[GGA-PBEsol] Pb7Sn3 [C2/m]: mean Pb-site bond distance (CN = 12) = 3.452 Å